Calculated properties

| compound | space group | system | method | remark | result |
|---|---|---|---|---|---|
| InGaZnO4 (amorphous, quench rate = 270 K/ps) | - | In atom (neighbours O at 2.09, 2.10, 2.15, 2.18 and 2.27 Å; nearest metal Ga at 3.15 Å; 2.42 Å from the defect) at an O vacancy (charge +1; the missing O was bonded to 2 In and 2 Zn; nearest metals Zn at 1.8 Å, In at 2.0 Å, Zn at 2.1 Å, In at 2.4 Å and Ga at 3.4 Å) | DFT-r2SCAN | a learned potential made the glass; it may ionize in a larger cell; this form is never the stable one in HSE06 | local s spin magnetization inside the PAW sphere 0.008 electrons; on-site p spin magnetisation within the PAW radius 0.000 electrons; net spin of d character in the atom's projector augmented-wave sphere 0.002 electrons |
| reaction cyclo[CH2CH2CH2CH2CH2CH]* → cyclo[CH2CH2CH2CH2CHCH]* + H* on Si-terminated hexagonal MoSi2(10-11) | - | - | optB88-vdW//rev-vdW-DF2 | the same calculation in rev-vdW-DF2 missed its lab check | activation energy from the adsorbed reactant 1.50 eV |
| elementary step Ta(CH3O)5* + * → Ta(CH3O)4* + CH3O* on Si-terminated TaSi2(10-12) | - | - | optB88-vdW//rev-vdW-DF2 | the same calculation in rev-vdW-DF2 missed its lab check; the top lies below the separated reactants or products | activation energy from the adsorbed reactant -0.02 eV; apparent activation barrier, referenced to the gas-phase reactant -1.80 eV |
| hexagonal Y2Ni12P7 | #174 | geometry optimized at the r²SCAN level | r²SCAN + spin-orbit coupling | - | product of bulk resistivity and electron mean free path for current along a, with constant mean free path 57.3 ×10⁻¹⁶ Ω m²; ρλ along the c axis at constant λ 13.9 ×10⁻¹⁶ Ω m²; ρλ product (constant mean free path, from the direction-averaged conductivity) 28.0 ×10⁻¹⁶ Ω m² |
| gas-phase dissociation AlH(NMe2)2 → Al(NMe2)2 + H | - | - | CCSD(T)//ωB97X-D3(BJ) | not checked against measurements | bond dissociation energy at 0 K 3.71 eV |
| appearance of Cl⁺ from gaseous AlCl(NH3) under electron impact (co-products: Al(NH3) + 2 e⁻) | - | - | B2GP-PLYP-D3(BJ)//ωB97X-D3(BJ) | not checked against measurements; a structure keeps a stray imaginary mode | 0 K thermochemical threshold energy 17.99 eV |
| amorphous In-Ga-Zn oxide (In:Ga:Zn = 1:1:4) | - | O atom (bonded to 2 Ga and 2 Zn; 2.72 Å from the defect) at an O vacancy holding one H (charge +1; as H on metal; the missing O was bonded to 2 Ga and 1 Zn; nearest metals Zn at 1.9 Å, Ga at 1.9 Å, Ga at 1.9 Å, Ga at 3.2 Å and Ga at 3.4 Å) | DFT-r2SCAN | such values missed their lab check; a learned potential made the glass | ¹⁷O NMR quadrupolar coupling parameter C_Q 3.95 MHz; electric field gradient asymmetry parameter 0.13 |
| A-type La2O3 | - | nickel interstitial (Ni_{i}) | DD-RSH-CAM | a lower state may be missing; less sure for a partly filled d or f shell; r2SCAN misplaces the host's 4f levels; the host's gap may be too wide; this method missed its lab check | acceptor ionization energy (0/−) 5.58 eV; transition level ε(0/−) measured down from the CBM 0.70 eV |
| ZrO2 on Al2O3 (both amorphous) | - | O vacancy (charge +2; 0.3 Å into the amorphous Al2O3 from the interface; nearest its centre are O at 0.2 Å, Al at 1.7 Å and Zr at 2.1 Å) in a stack | PBEsol on HSE06 geometries | atoms' shifts narrowly missed their lab check; one small model of the interface; includes a wider rearrangement of the stack; atoms move off their sites; the defect has rebonded away from its first site | initial-state O 1s binding energy shift due to the defect, for a single atom 2.7 Å from the defect centre 0.00 eV; defect-induced O 1s BE shift without final-state effects (mean of 2 atoms 2.9 Å from the defect center, lower signed value of the 2 site types there) 0.01 eV; defect-induced chemical shift of the oxygen 1s binding energy (initial state, one atom, higher-valued of 2 environments at 2.9 Å from the defect centre) 0.23 eV; defect-induced O 1s XPS binding energy shift in the initial-state approximation for the one atom of the lower-valued of 2 types located 3.2 Å from the center of the defect 0.12 eV; defect-induced chemical shift of the oxygen 1s binding energy (initial state, one atom, higher-valued of 2 environments at 3.2 Å from the defect centre) 0.85 eV; initial-state O 1s binding energy shift due to the defect, for a single atom 3.3 Å from the defect centre 0.13 eV |
| isolated neutral B–Tc diatomic system | - | energy: CM frame, scattering: classical, potential: repulsive part, state: lowest found | scalar-relativistic PBE0 | not checked against measurements | transport cross section at 100 eV 2.30 Å²; transport cross section at 300 eV 1.33 Å²; transport cross section at 1000 eV 0.610 Å²; transport cross section at 3000 eV 0.263 Å² |
| hexagonal Ru | #194 | self-supporting film (orientation (11-20), thickness 1.35 nm), 10 monolayers | DFT-r2SCAN | magnetic here, unlike the bulk, perhaps spuriously | relaxed interlayer distance between layers 1 and 2 from the top 1.263 Å; relaxed interlayer distance between layers 2 and 3 from the top 1.338 Å; relaxed interlayer distance between layers 3 and 4 from the top 1.371 Å |
| reactant complex (RC) of the oxidative addition Co(CO)2(NO)(g) + Si2H6(g) → Co(SiH3)2(CO)2(NO)(g) | - | calculated as a singlet | ωB97M-V//ωB97X-D3(BJ) | not checked against measurements; spin-contaminated | H − H(separated reactants) at 298 K -60.0 kJ/mol |
| a-Al2O3 with OH coverage of 7.2 nm⁻² | - | O atom (bonded to H and C; donating an H bond to O) of intact adsorbed HCOOH, surface coverage 0.90 nm⁻² | r²SCAN ΔSCF on r²SCAN+rVV10 geometries | one small patch, and a learned potential made the glass; the surface is metastable, as it has a lower form; at best metastable, as a reacted form is lower; less sure, as electrons probably drifted into a level that the hole pulls down | O 1s XPS binding energy referred to the vacuum level of the surface before adsorption and calibrated to a single measured peak 539.62 eV; oxygen 1s core-electron binding energy shift (ΔCEBE) from the same level in the substrate 3.59 eV; O 1s final-state shift vs. the substrate line 0.87 eV |
| the reaction SiH2I* → SiH2* + I* on Si-terminated NbSi2(10-12) | - | - | harmonic transition-state theory on RPBE//rev-vdW-DF2 | the saddle has no imaginary mode on a rigid slab | base-10 logarithm of the per-site reverse rate constant in s⁻¹ at 300 °C and unit coverages 7.8 |
| a-Si4O5N2 | - | one NH3 molecule, single-cell bottleneck in a ring containing 8 silicon, 4 nitrogen and 4 oxygen atoms, center-to-nearest-atom distance 1.95 Å in the pristine glass, closest approach 2.32 Å between H and O | r²SCAN+rVV10 | not checked against measurements; a learned potential made the glass | permeation barrier (highest point on the lowest-barrier path through the glass, relative to the free gas) 0.57 eV; bottleneck energy of the easiest diffusion path through the glass, relative to the most stable site 2.58 eV; ZPVE contribution to the permeation energy barrier 0.11 eV |
| amorphous In-Ga-Zn oxide (In:Ga:Zn = 2:1:1) | - | In atom (bonded to 5 O; 3.60 Å from the defect) at an O vacancy (charge 0; the missing O was bonded to 1 In, 1 Ga and 1 Zn; nearest metals Ga at 1.4 Å, In at 1.8 Å, Zn at 2.0 Å, In at 3.6 Å and In at 3.8 Å) | HSE06 on r²SCAN geometries | such values missed their lab check, which had only other elements; a learned potential made the glass | nuclear quadrupole interaction constant C_Q(¹¹⁵In) 299 MHz |